Computed values

## niobium oxide phosphate (space group C2221, orthorhombic)
r2SCAN, harmonic results
frequency of the lowest-lying optic mode at the Brillouin-zone centre (r²SCAN, imaginary taken as negative): 105 cm⁻¹
highest Γ-point phonon frequency without LO-TO splitting (r2SCAN): 1077 cm⁻¹
min. cell-doubling phonon freq. (r2SCAN, imaginary as negative): 47 cm⁻¹
r2SCAN most negative phonon frequency (0 if no imaginary modes): 0 cm⁻¹
max. phonon freq. (r2SCAN): 1159 cm⁻¹
average phonon frequency ⟨ω⟩ calculated with r2SCAN: 495 cm⁻¹

## Nb2V5MnSiB4 (space group P4/mcc, tetragonal)
r2SCAN, harmonic results
frequency of the lowest-lying optic mode at the Brillouin-zone centre (r²SCAN, imaginary taken as negative): 95 cm⁻¹
highest Γ-point phonon frequency without LO-TO splitting (r2SCAN): 675 cm⁻¹
min. cell-doubling phonon freq. (r2SCAN, imaginary as negative): 54 cm⁻¹
r2SCAN most negative phonon frequency (0 if no imaginary modes): 0 cm⁻¹
max. phonon freq. (r2SCAN): 675 cm⁻¹
average phonon frequency ⟨ω⟩ calculated with r2SCAN: 371 cm⁻¹

## bismuth (space group I41/amd, tetragonal)
r2SCAN+rVV10, harmonic results
frequency of the lowest-lying optic mode at the Brillouin-zone centre (r²SCAN, imaginary taken as negative): 35 cm⁻¹
highest Γ-point phonon frequency without LO-TO splitting (r2SCAN): 62 cm⁻¹
min. cell-doubling phonon freq. (r2SCAN, imaginary as negative): -20 cm⁻¹
r2SCAN most negative phonon frequency (0 if no imaginary modes): -20 cm⁻¹
max. phonon freq. (r2SCAN): 84 cm⁻¹
observed: Bi (phase not stated): highest zone-centre phonon = 97 cm⁻¹ (single crystal, A1g mode, Raman spectroscopy)

## L12 TiNi3
r2SCAN, harmonic results
frequency of the lowest-lying optic mode at the Brillouin-zone centre (r²SCAN, imaginary taken as negative): 205 cm⁻¹
highest Γ-point phonon frequency without LO-TO splitting (r2SCAN): 279 cm⁻¹
min. cell-doubling phonon freq. (r2SCAN, imaginary as negative): 136 cm⁻¹
r2SCAN most negative phonon frequency (0 if no imaginary modes): 0 cm⁻¹
max. phonon freq. (r2SCAN): 293 cm⁻¹
average phonon frequency ⟨ω⟩ calculated with r2SCAN: 212 cm⁻¹

## magnesium cyanamide (space group R-3m, rhombohedral)
r2SCAN, harmonic results
frequency of the lowest-lying optic mode at the Brillouin-zone centre (r²SCAN, imaginary taken as negative): 260 cm⁻¹
highest Γ-point phonon frequency without LO-TO splitting (r2SCAN): 2140 cm⁻¹
min. cell-doubling phonon freq. (r2SCAN, imaginary as negative): 38 cm⁻¹
r2SCAN most negative phonon frequency (0 if no imaginary modes): 0 cm⁻¹
max. phonon freq. (r2SCAN): 2286 cm⁻¹
average phonon frequency ⟨ω⟩ calculated with r2SCAN: 598 cm⁻¹

## LiBe4H5(BH4)4 (space group P-4, tetragonal)
r2SCAN, harmonic results
frequency of the lowest-lying optic mode at the Brillouin-zone centre (r²SCAN, imaginary taken as negative): 51 cm⁻¹
highest Γ-point phonon frequency without LO-TO splitting (r2SCAN): 2604 cm⁻¹
min. cell-doubling phonon freq. (r2SCAN, imaginary as negative): 15 cm⁻¹
r2SCAN most negative phonon frequency (0 if no imaginary modes): 0 cm⁻¹
max. phonon freq. (r2SCAN): 2605 cm⁻¹
average phonon frequency ⟨ω⟩ calculated with r2SCAN: 1072 cm⁻¹

## La3MoAs5 (space group P63/mcm, hexagonal)
r2SCAN+rVV10, harmonic results
frequency of the lowest-lying optic mode at the Brillouin-zone centre (r²SCAN, imaginary taken as negative): -70 cm⁻¹
highest Γ-point phonon frequency without LO-TO splitting (r2SCAN): 201 cm⁻¹
min. cell-doubling phonon freq. (r2SCAN, imaginary as negative): -48 cm⁻¹
r2SCAN most negative phonon frequency (0 if no imaginary modes): -70 cm⁻¹
max. phonon freq. (r2SCAN): 205 cm⁻¹

## LiBe3BO5 (space group P21, monoclinic)
r2SCAN, harmonic results
frequency of the lowest-lying optic mode at the Brillouin-zone centre (r²SCAN, imaginary taken as negative): 179 cm⁻¹
highest Γ-point phonon frequency without LO-TO splitting (r2SCAN): 1129 cm⁻¹
min. cell-doubling phonon freq. (r2SCAN, imaginary as negative): 92 cm⁻¹
r2SCAN most negative phonon frequency (0 if no imaginary modes): 0 cm⁻¹
max. phonon freq. (r2SCAN): 1167 cm⁻¹
average phonon frequency ⟨ω⟩ calculated with r2SCAN: 628 cm⁻¹